Calculated properties

According to r2SCAN meta-GGA, C18 In1 Si17 Ta36 (R3m) has an incompressibility of 232 GPa.

According to r2SCAN meta-GGA, Fe3 Ga1 Pt1 Rh1 (Imm2) has an incompressibility of 199 GPa.

At the r2SCAN meta-GGA level, Al2 Fe1 Os1 Ta2 (Cmcm) shows an incompressibility of 211 GPa.

At the r2SCAN meta-GGA level, Li6Ba8Ca2NF23 (I4/mmm) shows an incompressibility of 69 GPa.

According to r2SCAN meta-GGA, Ac2 O9 Ti3 (I4/mcm) has an incompressibility of 182 GPa.

At the r2SCAN meta-GGA level, Co15 Hf8 Sc9 (Fm-3m) shows an incompressibility of 121 GPa.

According to r2SCAN meta-GGA, Dy3ThV4O12 (P21/m) has an incompressibility of 195 GPa.

According to r²SCAN+U, Mg2 Ni2 O9 Ta2 (Pbcn) has an incompressibility of 172 GPa.